First-principles data

## orthorhombic Ta₂NiPd₃Au₂ (space group C222, No. 21)
EAM (force field) results
remark: doubtful: it relaxed to a cell whose proportions differ from the given one's by over 8%
Voigt–Reuss–Hill shear modulus: 17.83 GPa
Hill Young's modulus E_H: 51.46 GPa
largest normal-mode wavenumber at the simulation cell's Brillouin-zone center: 192.8 cm-1
ΔH_mix relative to TaPd₂Au (I4/mmm) and TaNi₂Au (I4/mmm): -7.815 meV per atom
isotropic Poisson ratio (VRH): 0.443
polycrystalline longitudinal elastic wave velocity v_l: 3.452 km/s

## trigonal Ga₈Te₃Se₅ (space group P3m1, No. 156)
MACE-MPA-0+D3(BJ) (machine-learned potential) results
Voigt–Reuss–Hill shear modulus: 19.52 GPa
Hill Young's modulus E_H: 49.08 GPa
elastic stiffness c11: 76.14 GPa
elastic stiffness c12: 23.30 GPa
elastic stiffness c13: 15.66 GPa
elastic stiffness c33: 50.13 GPa

## PuTa2Rh9 (space group P-3m1)
PET-OMat-S (machine-learned potential) results
Voigt–Reuss–Hill shear modulus: 130.3 GPa
Hill Young's modulus E_H: 332.0 GPa
largest normal-mode wavenumber at the simulation cell's Brillouin-zone center: 233.4 cm-1
ΔH_mix relative to PuRh₃ (Pm3̄m) and TaRh₃ (Pm3̄m): 72.53 meV per atom
isotropic Poisson ratio (VRH): 0.274
polycrystalline longitudinal elastic wave velocity v_l: 5.460 km/s

## tetragonal PtGaSi (space group P4/nmm, No. 129)
PET-OMat-S (machine-learned potential) results
Voigt–Reuss–Hill shear modulus: 15.41 GPa
Hill Young's modulus E_H: 44.11 GPa
elastic stiffness c11: 120.1 GPa
elastic stiffness c12: 98.68 GPa
elastic stiffness c13: 99.76 GPa
elastic stiffness c33: 120.5 GPa